DFT results

[r2SCAN+rVV10] RbCeNiSe3 (space group Cmcm): density-of-states mass of conduction electrons = 8.5 m₀, 300 K effective density of conduction-band states NC = 6.2e+20 cm^-3, CB1–CB2 separation within the CBM spin channel = 0.00 eV, mh* = 8.9 m₀, m*_DOS,h = 10 m₀, effective valence band density of states (300 K) = 8e+20 cm^-3
[r2SCAN+rVV10] BaSbSe2F (space group P4/nmm): splitting of the top two valence bands = 0.07 eV
[r2SCAN+rVV10] TlSO2Br (space group Pmmn): E_f = -1.02 eV/atom
[r2SCAN+rVV10 shifted to the HSE06 gap] Tl6TaVS8 (space group P-43m): refractive index extrapolated to infinite wavelength = 2.67, high-frequency dielectric constant = 7.11, refractive index n (λ = 589 nm) = 2.92, Abbe coefficient = 7.1, direct absorption onset at α = 1 μm⁻¹ = 2.77 eV, calculated energy difference ΔE (absorption onset minus band gap) = 0.00 eV
[DFT (r2SCAN)] LiAgAl2Se4 (space group I-4): valence-band hole effective mass within the ab plane = 1.7 m₀, c-axis hole effective mass = 3.6 m₀
[hybrid DFT (HSE06)] V4O7F5 (space group P1): calculated energy gap = 2.56 eV
[r2SCAN+rVV10] Rb2LiDyBr6 (space group Fm-3m) (remark: 4f levels left out): hydrostatic pressure coefficient of the energy gap = -39.6 meV/GPa, calculated ∂Eg/∂(ln V) = 0.90 eV, calculated hydrostatic deformation potential of the lowest direct gap (dE/d ln V) = 0.90 eV, incompressibility K = 22.8 GPa
[r2SCAN+U] W4O10(PO4) (space group P212121): unscreened plasma frequency = 2.02 eV, rms band velocity at the Fermi level = 5.87 ×10⁵ m/s, interconnect figure of merit ρλ = 84.6 ×10⁻¹⁶ Ω m², plasma frequency along the direction where it is lowest = 0.07 eV, Drude plasma energy (maximum over directions) = 2.57 eV, best-axis ρλ = 49.1 ×10⁻¹⁶ Ω m²